First-principles data

ordered PbSn₂ZnSe₀.₅S₃.₅ [No. 1]
functional: BEEF-vdW
remark: doubtful: it includes the strain energy of another functional's geometry
mixing enthalpy with respect to Cm PbSn₂ZnS₄ and Cm PbSn₂ZnSe₄: 0.087 meV atom⁻¹

PbSSe₃Sn₂Zn [No. 1]
functional: r²SCAN
remark: doubtful: it includes the strain energy of another functional's geometry
mixing enthalpy with respect to Cm PbSn₂ZnS₄ and Cm PbSn₂ZnSe₄: 6.233 meV atom⁻¹